the aqueous species PtCl(OH)₃²⁻ (S = 0 state in square-planar geometry) was studied in B3LYP-D4/C-PCM with no outer waters, where its internuclear distance of the Pt–Cl bond equals 2.369 Å, its shortest platinum–hydroxide bond length equals 2.036 Å and its maximum Pt–OH bond distance equals 2.050 Å.

Within r2SCAN, an O atom (neighbours In at 2.05 Å (which has 5 O), In at 2.06 Å (5 O), In at 2.16 Å (6 O); 2.6 Å from the defect) at an O vacancy (charge +2; the missing O was bonded to 4 In; nearest metals In at 2.3 Å, In at 2.4 Å, In at 2.5 Å, In at 2.8 Å and In at 3.0 Å) in amorphous ternary oxide containing indium and gallium in a mole ratio of 2 to 1 (remark: not checked against measurements; a learned potential made the glass; without the cell's charged background, about 0.2 eV higher per unit of positive charge; with the core hole its sign may differ) is found to have an initial-state O 1s core-level shift (CLS) from the mean O binding energy in the defect-free film of 0.76 eV and an initial-state oxygen 1s core-electron binding energy minus that of the same atom without the defect of 0.64 eV.

A Ga atom (bonded to 5 O; 3.77 Å from the defect) at an O vacancy holding one H (charge +1; as H on metal; the missing O was bonded to 3 Ga; nearest metals Ga at 2.0 Å, Ga at 2.0 Å, Ga at 2.2 Å, Ga at 3.1 Å and Ga at 3.3 Å) in amorphous Ga2O3 was studied in r2SCAN (remark: such values missed their lab check; a learned potential made the glass), where its ⁷¹Ga quadrupole coupling constant (C_Q) equals 28.9 MHz and its asymmetry parameter of the nuclear quadrupole interaction equals 0.86.

Within r2SCAN ΔSCF on r2SCAN+rVV10 geometries, a surface Mg atom (bonded to 5 O, and to F of the adsorbate; level with the adsorbate-free surface's top heavy atom) beside intact adsorbed hexafluoroacetylacetone (enol) on clean MgO(100) (surface concentration Γ = 0.71 nm⁻²) (remark: its lab check passed, but had no case like this; its calibration, in a metal, may not carry over; at best metastable, as a reacted form is lower; a bond of the surface opens) is found to have a Mg 2p3/2 binding energy (referenced to the vacuum level of the adsorbate-free surface, calibrated to one measured line) of 54.14 eV.

Substitutional Ga neighboring substitutional As (Ga_Ge–As_Ge) in Ge-I (charge-state-specific ground-state geometry) was studied in HSE06, where its change in defect formation energy at -1.5% volumetric strain under hydrostatic deformation, charge state 0 equals 10 meV, its change in defect formation energy at +1.5% volumetric strain under hydrostatic deformation, charge state 0 equals -10 meV, its change in defect formation energy at -2% biaxial strain in the (001) plane, most favorable orientation, charge state 0 equals 13 meV, its change in defect formation energy at +2% biaxial strain in the (001) plane, most favorable orientation, charge state 0 equals -21 meV, its E_form(ε = -1%) − E_form(ε = 0), uniaxial σ ∥ [110], q = 0, lowest-energy orientation equals 3 meV and its E_form(ε = +1%) − E_form(ε = 0), uniaxial σ ∥ [110], q = 0, lowest-energy orientation equals -5 meV.

Within HSE06, Al on Ga's site with added H near the interface of amorphous SiO2 on β-Ga2O3(-201) (2.5 Å on the β-Ga₂O₃ side of interface 1) (remark: one site in one model; includes a wider rearrangement of the stack; its depth differs with its charge; not checked against measurements) is found to have a binding energy (positive if bound) relative to interstitial H 5.2 Å into the β-Ga2O3 (Fermi level at the VBM of β-Ga2O3) of -0.40 eV.

Within r2SCAN+rVV10, a free-standing (011) film of 8 cation layers cut from monoclinic (P21/c) Hf0.5Zr0.5O2 (Hf and Zr in alternate planes, with 1 NH3 taken up on each face per 38 Å² cell) (remark: not checked against measurements; sensitive to the arrangement of H) is found to have a mean nearest-neighbor cation–anion distance in cation layer 1 from the face with higher E_vac of 2.096 Å, a mean nearest-neighbor cation–anion distance in cation layer 2 from the face with higher E_vac of 2.134 Å, a mean nearest-neighbor cation–anion distance in cation layer 3 from the face with higher E_vac of 2.131 Å, a mean nearest-neighbor cation–anion distance in cation layer 4 from the face with higher E_vac of 2.132 Å, a mean nearest-neighbor cation–anion distance in cation layer 5 from the face with higher E_vac of 2.132 Å and a mean nearest-neighbor cation–anion distance in cation layer 6 from the face with higher E_vac of 2.132 Å.

O_i near the o-Hf₀.₅Zr₀.₅O₂(100)/a-Al₂O₃ interface (2.4 Å from interface 1 in a-Al₂O₃, bonded to 4 Al for q = 0 and to 3 Al for q = -2) was studied in HSE06 (remark: one site in one model; this method missed its lab check), where its isotropic HFCC (17O) of the atom with the largest spin population, charge state -1 equals -49.6 MHz.